Simulation summary

When YLuTa2O8 [I-4] is calculated with r²SCAN, the V/N is 12.1 Å³ per atom.
We ran PBEsol+DMFT on the (100) surface plane of MnCo4 [I4/m] (8.2 Å thick film) and found that its largest long-lived d-shell local moment in the paramagnetic state is 3.818 μ_B and its largest instantaneous d-shell magnetic moment is 3.922 μ_B.
We ran r2SCAN+rVV10 on the point defect Re_Ge in MgLa2GeO6 [R-3] (sublattice concentration 1/4) and found that its total magnetization of the cell is 3 μ_B.
When the (11-20) surface plane of Cs2Rb2HgBi2 [R-3m] (15.9 Å thick film) is calculated with r²SCAN, the electron affinity χ is 2.19 eV.